Computed values

PBEsol predicts that W substituting for Fe (next to 4 Fe and 4 Ga) in D03 Fe3Ga in Fm-3m (1 in 24) has a density of states within about 0.4 eV of the Fermi level of 0.969 states/eV per atom, a spin polarisation near the Fermi level of -22.59 %, a net spin moment of the cell of 44.37 μB and a largest spin moment on one atom of 2.414 μB.
PBEsol gives Hf5TiNi4Zn2 in I4/mmm (remark: doubtful: the cell and its end members may not have kept one structure) an energy of mixing from Ti3Ni2Zn and Hf3Ni2Zn in the P4/mmm structure of 13.68 meV/atom.
HSE06 gives a (10-10) film of Y4PdZn2Al (about 7 Å thick ({211} on the underlying cubic axes), with In for the outermost Al) a density of states within about 0.2 eV of the Fermi level of 0.659 states/eV per atom.
r2SCAN+rVV10 gives an ultrathin sheet of CrSb3S8 in R-3m, rhombohedral (2-layer slab) a mean distance to the nearest neighbour of 2.478 Å, a height between the outermost atoms of 9.026 Å and a mean spacing of the layers of 5.902 Å.
r2SCAN predicts that a (100) film of Rb2NiSb2 (about 7 Å thick (on the ordered crystal's own axes), with As for the outermost Sb) has an ionization energy of 1.81 eV.
HSE06 gives As substituting for P in CaSnP2O8 in C2/m (1 in 6) a lattice constant a of 8.092 Å, a lattice constant b of 5.314 Å, a lattice constant c of 7.228 Å, a mean distance from the doped site to its 4 nearest neighbours of 1.679 Å and a change in volume per atom of 1.207 %.
HSE06 gives nickel substituting for palladium in padmaite (PdBiSe) (substitution level 1/8) a substitution energy of 0.58 eV.
HSE03 gives V substituting for Ta (site 2 of 2) in Ta4TiC5 in R-3m (1 in 16) a density of states within about 0.4 eV of the Fermi level of 0.274 states/eV per atom.
BLYP predicts that a neutral selenium-site vacancy (next to 3 Ba, 1 Ca and 2 Sr) in Ba2SrCaSe4 in P2/m, monoclinic (supercell size: 32 atoms) (remark: doubtful: a missing or small moment may come from starting with too little spin, or none) has a computed widest gap near the Fermi level of 2.117 eV.
r2SCAN+rVV10 gives a TiMnSb(1 0 0) slab in Pnma, orthorhombic (13.4 Å thick film) (remark: doubtful) a magnetic moment of 0.81 μB per atom.
TPSS gives a neutral silicon-site vacancy (site 1 of 3) in TiSi3O8 in Pmmm, orthorhombic (supercell size: 36 atoms) (remark: doubtful: the moment doesn't fit the electron count, so bands are partly filled on this k-mesh) a net spin moment of the cell of 3.708 μB and a largest spin moment on one atom of 0.427 μB.
As measured, undoped MgTe (phase not stated) has a band gap of 3.49 eV. vdW-DF predicts that Bi substituting for Te in MgTe in R-3m (1 in 14) has a computed widest gap near the Fermi level of 1.766 eV and a computed gap between filled and empty levels of 0.272 eV.